[PBEsol+DMFT] orthorhombic CN2Pd in Cmcm, no. 63, in the unit cell of NiCN2: largest paramagnetic-state d-shell local moment at long times = 0.070 μB, maximum instantaneous local moment of a d shell = 1.036 μB, quasi-particle mass in units of the bare band mass = 1.110
[PBEsol+DMFT] hexagonal GaNi2Y in P63/mmc, no. 194: largest paramagnetic-state d-shell local moment at long times = 0.028 μB, maximum instantaneous local moment of a d shell = 0.990 μB, quasi-particle mass in units of the bare band mass = 1.169
[PBEsol+DMFT] tetragonal ordered Ta2.5Nb0.5Si2 in P4/m, no. 83: largest paramagnetic-state d-shell local moment at long times = 0.140 μB, maximum instantaneous local moment of a d shell = 1.721 μB, quasi-particle mass in units of the bare band mass = 1.026
[PBEsol+DMFT] tetragonal Ir3V2Zn in P4/mmm, no. 123: largest paramagnetic-state d-shell local moment at long times = 0.344 μB, maximum instantaneous local moment of a d shell = 1.837 μB, quasi-particle mass in units of the bare band mass = 1.268
[PBEsol+DMFT] trigonal niobium subcarbide in P-3m1, no. 164, shear strain of +3.6% between the [1-100] and [11-20] directions: largest paramagnetic-state d-shell local moment at long times = 0.049 μB, maximum instantaneous local moment of a d shell = 1.682 μB, quasi-particle mass in units of the bare band mass = 1.079
[PBEsol+DMFT] tetragonal CdCrPt2 in P4/mmm, no. 123: largest paramagnetic-state d-shell local moment at long times = 3.457 μB, maximum instantaneous local moment of a d shell = 3.710 μB
[PBEsol+DMFT] Ca2PdIr3Ge2P2 in C2: largest paramagnetic-state d-shell local moment at long times = 0.026 μB, maximum instantaneous local moment of a d shell = 0.715 μB, quasi-particle mass in units of the bare band mass = 1.005
[PBEsol+DMFT] IrCo6Ni5 in Cmmm, +4.5% uniaxial strain along [001]: largest paramagnetic-state d-shell local moment at long times = 1.200 μB, maximum instantaneous local moment of a d shell = 1.740 μB, quasi-particle mass in units of the bare band mass = 2.901
[PBEsol+DMFT] hexagonal AsC2Mn4Ni in P-6m2, no. 187, (11-20)-plane biaxial strain: +1.6%, cell clamped out of plane: largest paramagnetic-state d-shell local moment at long times = 2.004 μB, maximum instantaneous local moment of a d shell = 2.636 μB
[PBEsol+DMFT] monoclinic cobalt(II) pyrophosphate in P21/c, no. 14: largest paramagnetic-state d-shell local moment at long times = 2.907 μB, maximum instantaneous local moment of a d shell = 2.924 μB
[PBEsol+DMFT] cubic CdNi7 in Fm-3m, no. 225, in the unit cell of Ni7Zn: largest paramagnetic-state d-shell local moment at long times = 0.242 μB, maximum instantaneous local moment of a d shell = 1.023 μB, quasi-particle mass in units of the bare band mass = 2.066
[PBEsol+DMFT] tetragonal Al3NiPt2 in P-4m2, no. 115, at a pressure of 16 GPa: largest paramagnetic-state d-shell local moment at long times = 0.111 μB, maximum instantaneous local moment of a d shell = 1.025 μB, quasi-particle mass in units of the bare band mass = 1.227
[PBEsol+DMFT] triclinic ClCuI in P-1, no. 2, P-1 configuration, 54% heteroatomic pairs: largest paramagnetic-state d-shell local moment at long times = 0.015 μB, maximum instantaneous local moment of a d shell = 0.302 μB, quasi-particle mass in units of the bare band mass = 1.002
[PBEsol+DMFT] Ba2RuZnO6 in Fm-3m (remark: not the ground state): largest paramagnetic-state d-shell local moment at long times = 1.342 μB, maximum instantaneous local moment of a d shell = 2.059 μB, quasi-particle mass in units of the bare band mass = 2.070
[PBEsol+DMFT] cubic Ba2CoSe6Zn in Fm-3m, no. 225: largest paramagnetic-state d-shell local moment at long times = 0.776 μB, maximum instantaneous local moment of a d shell = 1.508 μB, quasi-particle mass in units of the bare band mass = 1.436
[PBEsol+DMFT] triclinic Co3Mn2Pt3ReV3 in P-1, no. 2, biaxially strained by -1.5% in the (100) plane: largest paramagnetic-state d-shell local moment at long times = 1.688 μB, maximum instantaneous local moment of a d shell = 2.547 μB, quasi-particle mass in units of the bare band mass = 2.582